formula & symmetry & method & result \\
\hline
triclinic Zn2Ga5Al2 & P-1 & DFT-r2SCAN & second-order elastic constant C24 1.2 GPa; second-order elastic constant C25 1.8 GPa; second-order elastic constant C26 5.6 GPa; second-order elastic constant C34 -6.5 GPa; second-order elastic constant C35 -5.9 GPa; second-order elastic constant C36 3.3 GPa \\
tetragonal TaNi2Rh & P4/mmm & DFT-r2SCAN & second-order elastic constant C11 386 GPa; second-order elastic constant C12 213 GPa; second-order elastic constant C13 185 GPa; second-order elastic constant C33 365 GPa; second-order elastic constant C44 154 GPa; second-order elastic constant C66 148 GPa \\